calcium manganese oxide Ca2Mn3O8 (R-3m) by r2SCAN => volumetric mass density 4.12 g/cm^3, energy above the lowest-energy combination of other phases 40 meV atom⁻¹, cohesive energy (E_coh) 5.30 eV atom⁻¹
Mg2Si2As3P (C2), Cu_Mg defect by the study of a defect (r²SCAN, along one configuration coordinate) => full width at half maximum of the defect emission at room temperature 0.17 eV
copper magnesium aluminum selenide CuMg2AlSe4 (I-4) by HSE06 => calculated bandgap energy 2.75 eV
intermetallic GdHg3 (P63/mmc) by r2SCAN => shear modulus of elasticity 18 GPa, modulus of elasticity 50 GPa
NaInTe2 (I4/mcm), neutral In vacancy by r2SCAN => M_tot(with vacancy) − M_tot(pristine) 1 μB
barium lanthanum silver sulfide Ba2LaAg5S6 (C2/m) by r²SCAN+rVV10 => calculated bandgap energy 1.62 eV
calcium zirconium vanadium oxide Ca7Zr4VO16 (Cm) by r2SCAN => formation energy -3.38 eV atom⁻¹
Nd2PtSi2 (C2/m) by r2SCAN => bulk modulus B 93 GPa
NaIrSe2 (R-3m) by r²SCAN+rVV10 => shear modulus of elasticity 36 GPa, modulus of elasticity 91 GPa
zirconium gallium carbide ZrGa8C7 (R-3m), (0001) slab by r2SCAN (remark: on the second side of (0001), next to C and Ga) => activation barrier Ea for dissociative adsorption of H2(g) calculated with the r2SCAN functional 1.144 eV, final-state energy for H2 dissociation onto adjacent sites (r2SCAN) 0.17 eV, ETS for H2 dissociation in r2SCAN 1.14 eV
lanthanum iridium germanide LaIr3Ge2 (P6/mmm) by r²SCAN+rVV10 => shear modulus of elasticity 107 GPa, modulus of elasticity 272 GPa
AlZn2O2N (Cmc21) by HSE06+D3 => calculated bandgap energy 3.38 eV
Sc2Mg2Zr (I4/mmm) by r2SCAN => volumetric mass density 3.28 g/cm^3, energy above the lowest-energy combination of other phases 63 meV atom⁻¹, cohesive energy (E_coh) 3.42 eV atom⁻¹, density of states at the Fermi level 0.74 per eV per atom
strontium calcium oxide Sr3CaO4 (Pm-3m), (110) slab by the study of adsorption in HSE06+D4 (starting from r²SCAN's structures) => F adsorption energy (HSE06+D4) 0.313 eV
intermetallic Fe7Ir (310) surface (Im-3m) by r2SCAN => specific surface energy 2.59 J m⁻²
palladium selenide Pd4Se (P-421c), (112) slab, slab: large by r2SCAN => S adsorption energy (r2SCAN) -1.61 eV